DFT results

loss of a C atom from CHC* to the Co(0001) surface, leaving CH* + C*
functional: rev-vdW-DF2
remark: not checked against measurements
reaction energy for separately adsorbed reactants and products: 0.49 eV

clean (110) surface of tungsten, reaction Hf(MeCp)2Me(OMe) → C14H19HfO* + H* (by C-H scission; Hf(MeCp)2Me(OMe) = methoxo(methyl)bis(methylcyclopentadienyl)hafnium) at a full inhibitor layer of 3-hexyne (bound by hexyne → C6H9* + ½ H2; 3.4 per nm²), 1.48 nm² of surface per supercell
functional: rev-vdW-DF2//r2SCAN+rVV10
remark: not checked against measurements; a product has no bond to the surface, and might desorb
energy change of reaction from isolated reactants to adsorbed products: 0.52 eV